Calculated properties

Ti3Ta2Ru4Co [P4mm] was studied in PET-OMat-S (machine-learned potential), where its arithmetic mean of the Voigt and Reuss shear moduli equals 74.60 GPa, its Young's modulus (Voigt–Reuss–Hill average) equals 199.8 GPa, its elastic stiffness coefficient c11 equals 326.3 GPa, its elastic stiffness coefficient c12 equals 134.0 GPa, its elastic stiffness coefficient c13 equals 169.0 GPa and its elastic stiffness coefficient c33 equals 271.7 GPa.
Within DFT (PBEsol), a (110)-oriented V2Ti2ZrN5 surface [I4/mmm, no. 139] (4.2 Å film) is found to have a specific surface energy of 1.32 J m-2.